Simulation summary

At the r2SCAN+rVV10//rev-vdW-DF2 level, SiBrN(CH3)2* → N(CH3)2* + SiBr* on the Si-terminated (10-11) surface of hexagonal MoSi2 (remark: the same calculation in rev-vdW-DF2 missed its lab check; the saddle has no imaginary mode on a rigid slab; the surface itself rearranges) shows a forward activation barrier from the adsorbed reactant of 0.46 eV.
According to RPBE//rev-vdW-DF2, breakdown of CCHCHCHC already adsorbed on ruthenium (10-11) into CHCHCHC* and adsorbed C has a forward activation barrier from the adsorbed reactant of 1.30 eV.
At the r2SCAN+rVV10//rev-vdW-DF2 level, *CH3F → *CH3 + *F on C54-TiSi2(111) (Si-terminated) (remark: the same calculation in rev-vdW-DF2 missed its lab check) shows a forward activation barrier from the adsorbed reactant of 0.91 eV and an apparent activation barrier, referenced to the gas-phase reactant of 0.70 eV.
At the RPBE//rev-vdW-DF2 level, the reaction cyclo[C(CCH3)CCHCHCH]* → cyclo[C(CCH2)CCHCHCH]* + H* on Al/Ni-terminated NiAl(110) shows a forward activation barrier from the adsorbed reactant of 0.78 eV.
According to r2SCAN+rVV10//rev-vdW-DF2, MoOCl4* dissociation to MoOCl3* + Cl* on H/Mo(321) with 10.8 H atoms/nm² (lateral cell area: 1.11 nm²) (remark: the same calculation in rev-vdW-DF2 missed its lab check on clean surfaces' barriers; it may split as it lands; the top lies below the separated reactants or products) has a forward activation barrier from the adsorbed reactant of -0.02 eV.
According to rev-vdW-DF2, splitting of chemisorbed CH3CH2CH2 into adsorbed CH3CHCH2 and a hydrogen adatom on Si-terminated NbSi2(10-12) (remark: this method missed its lab check) has a forward activation barrier from the adsorbed reactant of 1.39 eV.
At the RPBE//rev-vdW-DF2 level, *PFO → *PO + *F over Rh(111) shows a forward activation barrier from the adsorbed reactant of 0.83 eV.
At the rev-vdW-DF2 level, the reaction SiFI3* → SiI3* + F* on Si-terminated PtSi(011) (axes b < a < c) (remark: this method missed its lab check; a pose with a barely broken bond is lower; the path may rise further; only an estimate, as no saddle converged; further bonds break past the saddle) shows a forward activation barrier from the adsorbed reactant of 0.13 eV.
According to RPBE//rev-vdW-DF2, *CH2OH → *HCHO + *H over Pt(111) has a forward activation barrier from the adsorbed reactant of 0.97 eV.
According to RPBE//rev-vdW-DF2, the reaction Ir(acac)(CO)* → Ir(acac)* + CO* on Ir(111) (acac: acetylacetonate) has a forward activation barrier from the adsorbed reactant of 0.83 eV.
At the optB88-vdW//rev-vdW-DF2 level, the CNCNC* fragmentation step giving CNC* + CN* on an Ni(111) slab (remark: the same calculation in rev-vdW-DF2 missed its lab check) shows a forward activation barrier from the adsorbed reactant of 0.66 eV.
At the r2SCAN+rVV10//rev-vdW-DF2 level, splitting of chemisorbed HCN into adsorbed CN and a hydrogen adatom on Al-terminated RuAl(100) (remark: the same calculation in rev-vdW-DF2 missed its lab check; the saddle has no imaginary mode on a rigid slab) shows a forward activation barrier from the adsorbed reactant of 1.22 eV and an apparent activation barrier, referenced to the gas-phase reactant of -0.42 eV.